DFT results

Within r²SCAN+rVV10, one Cs atom on free-standing monolayer 1H-WSe2 with O in place of one Se of the upper face (where it lands from below) (remark: the spin state depends on the k-mesh) is found to have a Hirshfeld moment of Cs of 0.00 μB and a net spin moment of 1 μB.